Computed values

SiH2I2 adsorbed on amorphous Al2O3 with 7.2 F per nm², molecular adsorption, coverage 0.90 nm⁻²; r2SCAN+rVV10 (remark: one small patch, and a learned potential made the glass; the surface is metastable, as it has a lower form); shortest bond from adsorbate I to surface Al 2.96 Å; largest change in I-Si bond length on adsorption 0.060 Å; largest change in Si-H bond length on adsorption -0.006 Å